DFT results

- Ru4FeIr4 in I4/mmm, tetragonal: PBEsol N(E) within ~0.2 eV of EF 0.934 states/eV per atom, spin polarization ratio near the Fermi energy -10.54 %, largest atomic spin magnetic moment 1.965 μB
- Ti4In3 in P6_3/m, hexagonal, (10-11) facet, t_film = 7.8 Å: r2SCAN+D3(BJ)-ATM N(E) within ~0.2 eV of EF 1.110 states/eV per atom
- SrAg2Al2 in P4/nmm, tetragonal: PBEsol N(E) within ~0.2 eV of EF 0.495 states/eV per atom
- CaAg3In in I4mm, tetragonal, (100) facet, t_film = 4.1 Å: N12 (remark: doubtful) N(E) within ~0.2 eV of EF 0.480 states/eV per atom
- Ti3Zr2C2N3 in C2/m: r²SCAN N(E) within ~0.2 eV of EF 0.320 states/eV per atom
- NpOS in P4/nmm: HSE06 (remark: doubtful) N(E) within ~0.2 eV of EF 0.639 states/eV per atom, spin polarization ratio near the Fermi energy 100 %
- CaMg2Y3 in P4/mmm, tetragonal, (110) facet, t_film = 7.9 Å: SG4 N(E) within ~0.2 eV of EF 1.251 states/eV per atom
- Sc2CuGa3 in P3m1, trigonal, (11-20) facet, t_film = 8.4 Å: r²SCAN N(E) within ~0.2 eV of EF 0.609 states/eV per atom
- CoGa2 in Cmcm, orthorhombic, (010) facet, t_film = 12.6 Å: vdW-DF N(E) within ~0.2 eV of EF 0.452 states/eV per atom
- MoCo2Pt in I-4m2, (100) surface, 3.7 Å film: BLYP N(E) within ~0.2 eV of EF 1.622 states/eV per atom, spin polarization ratio near the Fermi energy -38.03 %, largest atomic spin magnetic moment 1.580 μB
- V3Se4 in P6_3/m, hexagonal, (0001) facet, t_film = 8.3 Å: PBEsol N(E) within ~0.2 eV of EF 0.733 states/eV per atom, spin polarization ratio near the Fermi energy 27.57 %, largest atomic spin magnetic moment 1.198 μB
- V2Ni3 in Cmcm, orthorhombic, (110) facet, t_film = 8.3 Å: r2SCAN+rVV10 N(E) within ~0.2 eV of EF 0.764 states/eV per atom, spin polarization ratio near the Fermi energy 28.74 %, largest atomic spin magnetic moment 1.397 μB
- NbWS2Se2 in C2/m, sheet, 2 layers: LDA N(E) within ~0.2 eV of EF 0.535 states/eV per atom
- CaZnGe in P-6m2, hexagonal: vdW-DF3-opt2 N(E) within ~0.2 eV of EF 0.268 states/eV per atom
- MnAl6Si2 in P-62m, hexagonal, (10-10) facet, t_film = 11.8 Å: optB86b-vdW (remark: doubtful) N(E) within ~0.2 eV of EF 0.467 states/eV per atom
- Nb4W5Mo in P4/mmm, tetragonal: r2SCAN+SOC N(E) within ~0.2 eV of EF 0.485 states/eV per atom
- AuSnSb2 in Cmmm, orthorhombic, (100) facet, t_film = 5.9 Å: LDA (remark: doubtful) N(E) within ~0.2 eV of EF 0.474 states/eV per atom
- Co2GaGe2 in P-3m1, (0001) surface, 4.7 Å film: PBEsol N(E) within ~0.2 eV of EF 0.766 states/eV per atom
- CrB-type vanadium monoboride in Cmcm, orthorhombic, (100) facet, t_film = 7.5 Å: r²SCAN N(E) within ~0.2 eV of EF 0.676 states/eV per atom
- SmB2C2 in P4/mbm, (101) surface, 7.6 Å film: PBEsol N(E) within ~0.2 eV of EF 1.618 states/eV per atom, spin polarization ratio near the Fermi energy 94.36 %, largest atomic spin magnetic moment 5.414 μB
- ScFeSi in P4/nmm: rMS-RPBEl N(E) within ~0.2 eV of EF 0.761 states/eV per atom
- La2NiAgZn in P2_1/m, monoclinic, (010) facet, t_film = 9.0 Å: r²SCAN N(E) within ~0.2 eV of EF 0.716 states/eV per atom
- CaRuGa2 in Pnma, (100) surface, 7.3 Å film: r2SCAN+SOC N(E) within ~0.2 eV of EF 0.482 states/eV per atom
- PtCu2 in P-3m1, (10-10) surface, 9.2 Å film: TM N(E) within ~0.2 eV of EF 0.529 states/eV per atom
- YbHg in Pm-3m, (110) surface, 15.6 Å film: PBEsol (remark: doubtful) N(E) within ~0.2 eV of EF 2.250 states/eV per atom
- RhCo3Ni2 in P3m1, trigonal, (11-20) facet, t_film = 7.6 Å: vdW-DF-C09 N(E) within ~0.2 eV of EF 1.409 states/eV per atom, spin polarization ratio near the Fermi energy -56.82 %, largest atomic spin magnetic moment 1.923 μB
- HfPd3Al2 in P-3m1, trigonal, (10-10) facet, t_film = 3.8 Å: HSE06 N(E) within ~0.2 eV of EF 0.547 states/eV per atom
- Ti3In, (001) film, approximately 10 Å in thickness, {10-10}-oriented in the parent hexagonal frame, aluminum in place of the outermost indium: MS1 N(E) within ~0.2 eV of EF 1.035 states/eV per atom
- BaMgAg2In in I-4m2, tetragonal, (100) facet, t_film = 6.8 Å: r2SCAN+SOC (remark: doubtful) N(E) within ~0.2 eV of EF 0.434 states/eV per atom
- MgZrPdAg in F-43m, cubic, (110) facet, t_film = 9.3 Å: PBEsol N(E) within ~0.2 eV of EF 0.675 states/eV per atom
- TiWB2 in Amm2, orthorhombic, (110) facet, t_film = 4.4 Å: r²SCAN N(E) within ~0.2 eV of EF 0.611 states/eV per atom
- La3AuZn2 in P4/mmm, tetragonal: r²SCAN N(E) within ~0.2 eV of EF 0.860 states/eV per atom